First-principles data

crystal & system & functional & remark & E$_{TS}$(covered) − E$_{TS}$(clean), both relative to the gas phase [eV] \\
\hline
the reaction CH3CH2I* → CH3CHI* + H* on Mo(110) precovered with 2.3 (EtCp) per nm² & 1.75 nm² cell & RPBE//rev-vdW-DF2 & the clean surface's value is doubtful; a reactant or product has no intact minimum; the clean surface's cell may differ in width; further bonds break past the saddle & 1.99 \\
reaction Ir(C2H4)2(acac)* → Ir(CH3C(O)CC(CH3)O)(C2H4)2* + H* on Ir(111) precovered with 11.2 Al per nm² & 1.61 nm² cell, acac: acetylacetonate & rev-vdW-DF2 & this method missed its lab check on clean surfaces' barriers; the barrier may be too high, as the path starts above the reactants' lowest state; the surface itself rearranges; the search may have missed a lower arrangement of the layer; the clean surface's value is doubtful; it binds differently on the clean surface & 0.03 \\
reaction Ru(Me-amd)2(CO)2* → Ru(Me-amd)2(CO)* + CO* on Ru(10-15) precovered with 11.8 H per nm² & 1.69 nm² cell, Me-amd: N,N'-dimethylacetamidinate & optB88-vdW//rev-vdW-DF2 & the same calculation in rev-vdW-DF2 missed its lab check on clean surfaces' barriers; DFT didn't follow the whole path & 1.64 \\
the reaction Rh(CH2CHCH2)3* → Rh(CH2CHCH2)2* + CH2CHCH2* on Rh(211) precovered with 7.9 O per nm² & 1.78 nm² cell & rev-vdW-DF2 & this method missed its lab check on clean surfaces' barriers; it binds differently on the clean surface; the clean surface's value is doubtful & 2.46 \\